compound; symmetry; case; experiment; method; remark; result
BaCa2P2 (barium calcium phosphide); No. 164; -; -; HSE06 hybrid DFT; -; volume 30.8 Å³/atom
MgZnSn2O6 (magnesium zinc tin oxide); No. 146; -; -; HSE06 hybrid DFT; -; volume 11.3 Å³/atom
Y-Zn-Ga compound YZn2Ga2; No. 139; at 4.5 GPa; -; vdW-DF3-opt2; -; density of states within about 0.2 eV of the Fermi level 0.243 states/eV per atom
PdAgC2 (palladium silver carbide); No. 194; -; -; HSE06 hybrid DFT; -; computed band gap 0.00 eV
CuGaC4P4; No. 215; -; -; r2SCAN+D3(BJ)-ATM; -; static dielectric constant 4.1
YVN2 (yttrium vanadium nitride); No. 166; on the lattice of YTaN2; -; HSE06 hybrid DFT; doubtful: the cell isn't fully relaxed; computed band gap 0.26 eV
Mn-Au compound MnAu7; No. 139; -; -; DFT (PBEsol); -; computed band gap 0.00 eV
NiGaSn; F-43m; -; -; SevenNet-l3i5 (machine-learned potential); -; bulk modulus 88 GPa
MgCaO2; R-3m; -; -; vdW-DF2; -; computed smallest direct gap 4.222 eV
Pb2MnO3 (lead manganese oxide); No. 71; -; -; r2SCAN+rVV10; not the ground state; net magnetic moment 0.59 μB/atom
PbSi7C2Ge6; No. 44; -0.8% uniaxial strain along [001]; -; DFT-LDA; -; density of states within about 0.4 eV of the Fermi level 0.215 states/eV per atom
LiScS2 (lithium scandium sulfide); No. 164; -; -; LC-ωPBE; -; computed band gap 7.25 eV
Pd3TeS3Se2; No. 8; -; -; MACE-MPA-0 (machine-learned potential); -; lowest optical phonon at the zone centre (negative if imaginary) 60.37 cm⁻¹
Mg2Hg5S7; R3m; +3% shear strain between [0001] and [1-100]; -; DFT-LDA; -; computed band gap 0.00 eV
wurtzite AlSb; -; -2.25% biaxial strain in the (0001) plane; unstrained AlSb (phase not stated): smallest direct gap 2.3 eV (298 K, at zone centre); DFT-LDA; -; computed smallest direct gap 1.311 eV
Cs2LiAlCl6 (cesium lithium aluminum chloride); No. 225; +1.5% biaxial strain in the (111) plane; -; r2SCAN meta-GGA; -; volume 26.3 Å³/atom
RbIn4I5 (rubidium indium iodide); No. 87; -; -; PET-OMAD-S (machine-learned potential); -; volume 40.9 Å³/atom
TaNbMo2C2; P3m1; -; -; TPSS; -; volume 13.2 Å³/atom
Hf-Rh-Pt compound HfRh2Pt; No. 123; -; -; HSE12; -; volume 15.1 Å³/atom
Sc3Ir3Rh3Al2Ga; No. 44; -; -; r2SCAN+SOC; -; volume 14.9 Å³/atom
Co-Ni-Pt-Ga compound Co4NiPtGa6; No. 139; at 15 GPa; -; r2SCAN meta-GGA; without LO-TO splitting; highest zone-center phonon frequency 329 cm-1
Ti-Ru-Ta compound Ti3Ru4Ta; No. 47; -; -; WC; doubtful: it includes the strain energy of another functional's geometry; formation energy -0.67 eV/atom
Zr-Ir-Cd compound Zr2Ir3Cd2; No. 166; -2.4% uniaxial strain along [1-100]; -; HSEsol; -; volume 18.2 Å³/atom
La-Au compound LaAu; No. 63; -; -; HISS+SOC; -; computed band gap 0.00 eV